Relaxed structures from a DFT study of CH2NCH2 adsorbed on Si-terminated NiSi2(111) precovered with 7.8 O per nm²

They can include metastable forms and reference structures, such as a clean host or a free molecule. Learned potentials proposed many of the starting structures, and made any amorphous part.

A slab (C2H4NNi36O9Si72), relaxed in rev-vdW-DF2 with the first 54 atoms held:
124
Lattice="11.5344 0 0 -5.7672 9.9891 0 0 0 27.5" pbc="T T F"
Si 0 2.22 6
Si 3.845 2.22 6
Si 7.69 2.22 6
Si -1.922 5.55 6
Si 1.922 5.55 6
Si 5.767 5.55 6
Si -3.845 8.879 6
Si 0 8.879 6
Si 3.845 8.879 6
Ni 1.922 1.11 6.785
Ni 5.767 1.11 6.785
Ni 9.612 1.11 6.785
Ni 0 4.44 6.785
Ni 3.845 4.44 6.785
Ni 7.69 4.44 6.785
Ni -1.922 7.769 6.785
Ni 1.922 7.769 6.785
Ni 5.767 7.769 6.785
Si 0 0 7.57
Si 3.845 0 7.57
Si 7.69 0 7.57
Si -1.922 3.33 7.57
Si 1.922 3.33 7.57
Si 5.767 3.33 7.57
Si -3.845 6.659 7.57
Si 0 6.659 7.57
Si 3.845 6.659 7.57
Si 1.922 1.11 9.139
Si 5.767 1.11 9.139
Si 9.612 1.11 9.139
Si 0 4.44 9.139
Si 3.845 4.44 9.139
Si 7.69 4.44 9.139
Si -1.922 7.769 9.139
Si 1.922 7.769 9.139
Si 5.767 7.769 9.139
Ni 0 0 9.924
Ni 3.845 0 9.924
Ni 7.69 0 9.924
Ni -1.922 3.33 9.924
Ni 1.922 3.33 9.924
Ni 5.767 3.33 9.924
Ni -3.845 6.659 9.924
Ni 0 6.659 9.924
Ni 3.845 6.659 9.924
Si 0 2.22 10.709
Si 3.845 2.22 10.709
Si 7.69 2.22 10.709
Si -1.922 5.55 10.709
Si 1.922 5.55 10.709
Si 5.767 5.55 10.709
Si -3.845 8.879 10.709
Si 0 8.879 10.709
Si 3.845 8.879 10.709
Si 3.832 0.004 12.285
Si 5.787 3.29 12.286
Si 9.635 3.283 12.289
Si 1.933 3.356 12.276
Si -3.83 6.638 12.315
Si 0.019 6.683 12.283
Si 3.904 6.683 12.283
Si 1.951 9.939 12.279
Si 5.762 9.967 12.304
Ni 7.712 2.124 13
Ni 3.82 2.211 13
Ni 1.955 5.649 13.041
Ni -3.882 8.879 13.032
Ni -0.002 8.907 13.034
Ni 0.041 2.202 13.053
Ni -1.851 5.496 13.068
Ni 5.792 5.517 13.055
Ni 3.866 8.862 13.093
Si 7.694 4.323 13.714
Si 3.85 4.428 13.721
Si -1.935 7.788 13.748
Si 0.14 4.413 13.846
Si 1.99 1.084 13.931
Si 9.636 1.106 13.894
Si 5.753 1.169 13.923
Si 5.732 7.685 14.035
Si 1.925 7.874 14.007
Si 0.221 2.251 15.432
Si -1.539 5.489 15.395
Si 2.134 5.786 15.426
Si -3.908 8.792 15.437
Si -0.03 8.992 15.404
Si 7.759 2.235 15.505
Si 3.922 2.479 15.467
Si 3.816 8.967 15.554
Ni 8.052 4.503 15.86
Ni 4.273 4.852 15.876
Ni -1.954 7.731 15.977
Ni 9.839 1.196 16.142
Ni 0.388 4.471 16.13
Ni 2.119 1.081 16.189
Ni 5.725 1.239 16.205
Ni 5.65 7.799 16.394
Ni 1.845 7.983 16.37
Si -1.688 3.395 16.854
Si -0.016 6.711 16.925
Si -1.846 9.851 16.939
Si 0.064 0.033 17.098
Si 6.245 5.058 17.077
Si 3.723 6.717 17.144
Si -3.1 6.321 17.306
O 1.543 3.941 17.656
O 6.789 6.57 17.777
Si 3.101 4.236 17.85
O 1.29 0.57 17.989
O 1.547 9.044 18.122
Si 6.145 0.13 18.229
Si 5.504 2.544 18.197
O 6.343 3.963 18.332
O -1.199 9.518 18.449
N -1.981 5.619 18.538
O 3.372 5.772 18.512
O 3.952 3.029 18.593
C -1.911 4.178 18.661
C -0.724 6.326 18.717
H 8.668 3.766 19.02
H -0.882 7.31 19.181
O 6.193 1.45 19.254
H -1.094 3.865 19.327
H -0.007 5.735 19.302

A slab (C2H4NNi36O9Si72), relaxed in rev-vdW-DF2 with the first 54 atoms held:
124
Lattice="11.5344 0 0 -5.7672 9.9891 0 0 0 27.5" pbc="T T F"
Si 0 2.22 6
Si 3.845 2.22 6
Si 7.69 2.22 6
Si -1.922 5.55 6
Si 1.922 5.55 6
Si 5.767 5.55 6
Si -3.845 8.879 6
Si 0 8.879 6
Si 3.845 8.879 6
Ni 1.922 1.11 6.785
Ni 5.767 1.11 6.785
Ni 9.612 1.11 6.785
Ni 0 4.44 6.785
Ni 3.845 4.44 6.785
Ni 7.69 4.44 6.785
Ni -1.922 7.769 6.785
Ni 1.922 7.769 6.785
Ni 5.767 7.769 6.785
Si 0 0 7.57
Si 3.845 0 7.57
Si 7.69 0 7.57
Si -1.922 3.33 7.57
Si 1.922 3.33 7.57
Si 5.767 3.33 7.57
Si -3.845 6.659 7.57
Si 0 6.659 7.57
Si 3.845 6.659 7.57
Si 1.922 1.11 9.139
Si 5.767 1.11 9.139
Si 9.612 1.11 9.139
Si 0 4.44 9.139
Si 3.845 4.44 9.139
Si 7.69 4.44 9.139
Si -1.922 7.769 9.139
Si 1.922 7.769 9.139
Si 5.767 7.769 9.139
Ni 0 0 9.924
Ni 3.845 0 9.924
Ni 7.69 0 9.924
Ni -1.922 3.33 9.924
Ni 1.922 3.33 9.924
Ni 5.767 3.33 9.924
Ni -3.845 6.659 9.924
Ni 0 6.659 9.924
Ni 3.845 6.659 9.924
Si 0 2.22 10.709
Si 3.845 2.22 10.709
Si 7.69 2.22 10.709
Si -1.922 5.55 10.709
Si 1.922 5.55 10.709
Si 5.767 5.55 10.709
Si -3.845 8.879 10.709
Si 0 8.879 10.709
Si 3.845 8.879 10.709
Si 1.917 3.34 12.288
Si 5.777 3.296 12.284
Si 9.602 3.32 12.286
Si -3.804 6.623 12.328
Si 0.063 6.69 12.264
Si 3.913 6.673 12.298
Si -1.933 9.966 12.281
Si 1.948 9.951 12.268
Si 5.767 9.954 12.299
Ni 7.67 2.15 12.987
Ni -0.02 2.198 13.034
Ni 3.804 2.18 13.002
Ni -1.793 5.554 13.02
Ni -3.864 8.863 13.049
Ni 5.818 5.507 13.061
Ni 1.971 5.61 13.055
Ni 0.006 8.897 13.063
Ni 3.862 8.867 13.096
Si 3.874 4.4 13.706
Si 7.763 4.39 13.835
Si -1.915 7.775 13.845
Si 1.922 1.102 13.918
Si 5.721 1.141 13.921
Si 9.606 1.107 13.901
Si 0.119 4.406 13.867
Si 5.752 7.691 13.991
Si 1.919 7.839 13.999
Si 7.663 2.079 15.359
Si 0.068 2.265 15.421
Si -1.59 5.545 15.363
Si 2.114 5.712 15.432
Si -3.921 8.817 15.436
Si 3.875 2.389 15.456
Si 3.78 8.941 15.53
Si -0.009 8.953 15.477
Ni 4.205 4.709 15.89
Ni 8.301 4.152 15.999
Ni 0.342 4.473 16.15
Ni -1.962 7.794 16.102
Ni 2.012 1.122 16.152
Ni 5.723 1.165 16.231
Ni 9.698 1.185 16.16
Ni 5.628 7.788 16.334
Ni 1.867 7.873 16.349
Si 6.276 4.776 16.821
Si -1.91 9.947 16.849
Si 0.019 0.028 17
Si -0.044 6.689 16.992
Si 3.751 6.646 17.111
Si -3.027 6.199 17.285
O 6.805 6.29 17.496
O 1.481 3.964 17.697
Si 3.054 4.218 17.854
Si 7.106 0.547 18.014
O 1.147 0.63 17.966
Si 8.228 3.303 18.028
O 1.805 9.017 18.039
O 8.407 1.648 18.234
Si 5.316 2.298 18.187
O 6.467 3.636 18.311
O 3.398 5.742 18.506
O 3.918 3.03 18.657
N -2.08 5.707 18.673
C -0.744 6.313 18.793
O 6.029 1.181 19.191
C -2.263 4.354 19.233
H -1.284 3.842 19.308
H -0.055 5.624 19.304
H -0.762 7.27 19.341
H 8.833 4.381 20.247

A slab (C2H4NNi36O9Si72), relaxed in rev-vdW-DF2 with the first 54 atoms held:
124
Lattice="11.5344 0 0 -5.7672 9.9891 0 0 0 27.5" pbc="T T F"
Si 0 2.22 6
Si 3.845 2.22 6
Si 7.69 2.22 6
Si -1.922 5.55 6
Si 1.922 5.55 6
Si 5.767 5.55 6
Si -3.845 8.879 6
Si 0 8.879 6
Si 3.845 8.879 6
Ni 1.922 1.11 6.785
Ni 5.767 1.11 6.785
Ni 9.612 1.11 6.785
Ni 0 4.44 6.785
Ni 3.845 4.44 6.785
Ni 7.69 4.44 6.785
Ni -1.922 7.769 6.785
Ni 1.922 7.769 6.785
Ni 5.767 7.769 6.785
Si 0 0 7.57
Si 3.845 0 7.57
Si 7.69 0 7.57
Si -1.922 3.33 7.57
Si 1.922 3.33 7.57
Si 5.767 3.33 7.57
Si -3.845 6.659 7.57
Si 0 6.659 7.57
Si 3.845 6.659 7.57
Si 1.922 1.11 9.139
Si 5.767 1.11 9.139
Si 9.612 1.11 9.139
Si 0 4.44 9.139
Si 3.845 4.44 9.139
Si 7.69 4.44 9.139
Si -1.922 7.769 9.139
Si 1.922 7.769 9.139
Si 5.767 7.769 9.139
Ni 0 0 9.924
Ni 3.845 0 9.924
Ni 7.69 0 9.924
Ni -1.922 3.33 9.924
Ni 1.922 3.33 9.924
Ni 5.767 3.33 9.924
Ni -3.845 6.659 9.924
Ni 0 6.659 9.924
Ni 3.845 6.659 9.924
Si 0 2.22 10.709
Si 3.845 2.22 10.709
Si 7.69 2.22 10.709
Si -1.922 5.55 10.709
Si 1.922 5.55 10.709
Si 5.767 5.55 10.709
Si -3.845 8.879 10.709
Si 0 8.879 10.709
Si 3.845 8.879 10.709
Si -1.917 3.323 12.281
Si 5.772 3.303 12.275
Si 1.899 3.352 12.296
Si -3.79 6.648 12.287
Si 0.029 6.67 12.298
Si 3.868 6.676 12.288
Si -1.936 9.968 12.296
Si 1.954 9.96 12.29
Si 5.756 9.981 12.292
Ni -0.021 2.216 13.04
Ni 3.81 2.191 12.996
Ni 7.69 2.181 12.992
Ni 5.82 5.564 12.971
Ni 0.018 8.898 13.039
Ni -1.846 5.521 13.101
Ni 1.935 5.603 13.119
Ni -3.887 8.861 13.053
Ni 3.87 8.864 13.115
Si 3.917 4.43 13.659
Si 7.699 4.406 13.778
Si -1.91 7.785 13.795
Si 1.905 1.101 13.885
Si 5.736 1.14 13.883
Si 9.607 1.122 13.948
Si 0.06 4.391 13.989
Si 5.744 7.706 14.048
Si 1.92 7.834 14.019
Si 7.643 2.224 15.369
Si 5.843 5.504 15.431
Si -3.913 8.773 15.436
Si 0.035 2.237 15.457
Si 3.811 2.257 15.475
Si -1.743 5.485 15.516
Si 1.949 5.724 15.527
Si -0.021 8.949 15.47
Si 3.82 8.883 15.565
Ni 3.841 4.493 15.843
Ni 7.821 4.457 16.005
Ni -1.949 7.765 16.017
Ni 1.939 1.028 16.098
Ni 9.71 1.145 16.193
Ni 5.742 1.19 16.152
Ni 0.221 4.409 16.311
Ni 5.696 7.736 16.428
Ni 1.868 7.903 16.373
Si -1.96 9.895 16.876
Si -0.088 6.687 17.002
Si 5.767 9.974 17.035
Si 3.809 6.498 17.081
Si 9.185 3.248 17.334
Si -3.295 6.358 17.391
O 1.145 0.636 17.943
Si 7.273 0.778 17.887
O 1.397 3.929 17.909
Si 2.994 4.077 17.927
O 6.853 7.033 17.869
O 1.869 9.205 17.914
O 8.702 1.717 17.985
Si 4.913 1.652 18.322
O 3.991 0.263 18.497
O 3.517 5.609 18.477
N -2.115 5.762 18.642
O 3.988 2.963 18.689
C -0.866 6.484 18.8
C -2.064 4.351 18.93
O 6.336 1.444 19.141
H -1.029 7.511 19.162
H 8.588 4.032 19.518
H -1.154 4.072 19.479
H -0.178 5.958 19.476

A slab (C2H4NNi36O9Si72), relaxed in rev-vdW-DF2 with the first 54 atoms held:
124
Lattice="11.5344 0 0 -5.7672 9.9891 0 0 0 27.5" pbc="T T F"
Si 0 2.22 6
Si 3.845 2.22 6
Si 7.69 2.22 6
Si -1.922 5.55 6
Si 1.922 5.55 6
Si 5.767 5.55 6
Si -3.845 8.879 6
Si 0 8.879 6
Si 3.845 8.879 6
Ni 1.922 1.11 6.785
Ni 5.767 1.11 6.785
Ni 9.612 1.11 6.785
Ni 0 4.44 6.785
Ni 3.845 4.44 6.785
Ni 7.69 4.44 6.785
Ni -1.922 7.769 6.785
Ni 1.922 7.769 6.785
Ni 5.767 7.769 6.785
Si 0 0 7.57
Si 3.845 0 7.57
Si 7.69 0 7.57
Si -1.922 3.33 7.57
Si 1.922 3.33 7.57
Si 5.767 3.33 7.57
Si -3.845 6.659 7.57
Si 0 6.659 7.57
Si 3.845 6.659 7.57
Si 1.922 1.11 9.139
Si 5.767 1.11 9.139
Si 9.612 1.11 9.139
Si 0 4.44 9.139
Si 3.845 4.44 9.139
Si 7.69 4.44 9.139
Si -1.922 7.769 9.139
Si 1.922 7.769 9.139
Si 5.767 7.769 9.139
Ni 0 0 9.924
Ni 3.845 0 9.924
Ni 7.69 0 9.924
Ni -1.922 3.33 9.924
Ni 1.922 3.33 9.924
Ni 5.767 3.33 9.924
Ni -3.845 6.659 9.924
Ni 0 6.659 9.924
Ni 3.845 6.659 9.924
Si 0 2.22 10.709
Si 3.845 2.22 10.709
Si 7.69 2.22 10.709
Si -1.922 5.55 10.709
Si 1.922 5.55 10.709
Si 5.767 5.55 10.709
Si -3.845 8.879 10.709
Si 0 8.879 10.709
Si 3.845 8.879 10.709
Si 9.612 3.289 12.307
Si 1.951 3.368 12.254
Si 5.818 3.361 12.3
Si -3.811 6.603 12.326
Si -0.004 6.64 12.287
Si 3.89 6.702 12.272
Si 5.792 9.921 12.29
Si -1.911 9.978 12.262
Si 1.9 9.973 12.285
Ni 0.083 2.19 13.009
Ni 3.861 2.255 12.973
Ni -3.821 8.834 13.001
Ni 3.837 8.884 13.028
Ni 7.662 2.178 13.114
Ni -1.857 5.46 13.122
Ni 1.94 5.632 13.056
Ni 5.786 5.599 13.1
Ni -0.034 8.839 13.052
Si 9.669 1.123 13.734
Si 3.866 4.476 13.69
Si 2.024 1.05 13.774
Si 5.664 1.084 13.907
Si 0.15 4.381 13.896
Si -1.96 7.679 13.891
Si 7.616 4.438 13.954
Si 1.921 7.874 13.987
Si 5.707 7.779 14.1
Si 0.318 2.143 15.349
Si 3.943 2.638 15.389
Si 2.263 5.82 15.435
Si -3.857 8.783 15.37
Si -0.169 8.821 15.442
Si 3.685 9.144 15.431
Si -1.572 5.26 15.507
Si 7.394 1.657 15.664
Ni 8.428 3.6 15.832
Ni 4.444 4.922 15.806
Ni 2.346 1.078 15.947
Ni 9.626 1.351 15.925
Ni 5.243 0.963 16.211
Ni 0.579 4.368 16.166
Ni -2.032 7.568 16.179
Ni 1.862 7.952 16.307
Ni 5.607 8.413 16.361
Si 6.492 4.354 16.785
Si 0.086 6.592 16.857
Si 4.105 6.845 17.061
Si -0.875 2.811 17.392
Si -2.049 9.503 17.443
Si 0.647 0.145 17.614
Si -2.812 6.037 17.562
O 1.844 4.055 17.668
Si 3.384 4.447 17.85
O 7.213 5.476 17.865
Si 5.55 2.537 17.957
O 1.653 9.075 17.974
O 2.295 0.245 18.064
Si 6.174 0.061 18.173
O -0.077 1.521 18.227
O 3.644 5.996 18.46
O 4.235 3.286 18.677
N -1.622 5.351 18.652
C -0.369 6.103 18.69
O -1.009 9.335 18.746
C -1.522 3.936 18.897
O 6.341 1.503 19.019
H 9.018 3.514 19.123
H 0.444 5.494 19.107
H -0.479 7.042 19.252
H -0.846 3.722 19.739

A slab (Ni36O9Si72), relaxed in rev-vdW-DF2 with the first 54 atoms held:
117
Lattice="11.5344 0 0 -5.7672 9.9891 0 0 0 27.5" pbc="T T F"
Si 0 2.22 6
Si 3.845 2.22 6
Si 7.69 2.22 6
Si -1.922 5.55 6
Si 1.922 5.55 6
Si 5.767 5.55 6
Si -3.845 8.879 6
Si 0 8.879 6
Si 3.845 8.879 6
Ni 1.922 1.11 6.785
Ni 5.767 1.11 6.785
Ni 9.612 1.11 6.785
Ni 0 4.44 6.785
Ni 3.845 4.44 6.785
Ni 7.69 4.44 6.785
Ni -1.922 7.769 6.785
Ni 1.922 7.769 6.785
Ni 5.767 7.769 6.785
Si 0 0 7.57
Si 3.845 0 7.57
Si 7.69 0 7.57
Si -1.922 3.33 7.57
Si 1.922 3.33 7.57
Si 5.767 3.33 7.57
Si -3.845 6.659 7.57
Si 0 6.659 7.57
Si 3.845 6.659 7.57
Si 1.922 1.11 9.139
Si 5.767 1.11 9.139
Si 9.612 1.11 9.139
Si 0 4.44 9.139
Si 3.845 4.44 9.139
Si 7.69 4.44 9.139
Si -1.922 7.769 9.139
Si 1.922 7.769 9.139
Si 5.767 7.769 9.139
Ni 0 0 9.924
Ni 3.845 0 9.924
Ni 7.69 0 9.924
Ni -1.922 3.33 9.924
Ni 1.922 3.33 9.924
Ni 5.767 3.33 9.924
Ni -3.845 6.659 9.924
Ni 0 6.659 9.924
Ni 3.845 6.659 9.924
Si 0 2.22 10.709
Si 3.845 2.22 10.709
Si 7.69 2.22 10.709
Si -1.922 5.55 10.709
Si 1.922 5.55 10.709
Si 5.767 5.55 10.709
Si -3.845 8.879 10.709
Si 0 8.879 10.709
Si 3.845 8.879 10.709
Si 9.598 3.298 12.298
Si 1.932 3.355 12.251
Si 5.808 3.351 12.29
Si 0.002 6.644 12.266
Si 7.726 6.575 12.343
Si 3.917 6.675 12.286
Si 5.806 9.907 12.304
Si -1.909 9.961 12.261
Si 1.918 9.963 12.279
Ni 0.057 2.195 13.013
Ni 3.84 2.235 12.962
Ni 1.932 5.618 13.039
Ni -3.805 8.814 13.031
Ni -0.016 8.842 13.048
Ni 3.857 8.85 13.041
Ni 7.645 2.178 13.081
Ni -1.839 5.461 13.11
Ni 5.827 5.547 13.174
Si 9.642 1.103 13.69
Si 3.848 4.457 13.655
Si 2.003 1.044 13.762
Si 5.664 1.097 13.87
Si -1.934 7.677 13.935
Si 0.168 4.397 13.965
Si 1.921 7.875 13.993
Si 5.73 7.747 14.14
Si 7.72 4.323 14.183
Si 0.335 2.193 15.332
Si 3.886 2.686 15.397
Si -1.618 5.336 15.446
Si 2.181 5.826 15.411
Si -3.82 8.771 15.428
Si -0.153 8.881 15.441
Si 3.702 9.175 15.438
Si 7.415 1.912 15.543
Ni 4.336 4.956 15.764
Ni 2.326 1.103 15.93
Ni 9.57 1.403 15.856
Ni 5.279 1.074 16.157
Ni 0.472 4.476 16.315
Ni -1.992 7.56 16.261
Ni 1.869 8.002 16.337
Ni 8.55 3.748 16.397
Ni 5.611 8.456 16.386
Si 6.352 4.545 16.773
Si 0.075 6.669 16.917
Si 4.007 6.903 17.008
Si -0.908 2.829 17.3
Si -2.059 9.621 17.388
Si -3.021 5.888 17.487
O 6.84 5.982 17.576
Si 0.626 0.232 17.654
O 1.825 4.054 17.679
Si 5.553 2.637 17.939
Si 3.349 4.492 17.852
O 1.7 9.219 17.917
Si 6.191 0.163 18.124
O 2.285 0.349 18.053
O -0.148 1.606 18.242
O 3.616 6.053 18.422
O 4.23 3.352 18.677
O -0.999 9.432 18.67
O 6.347 1.598 18.98
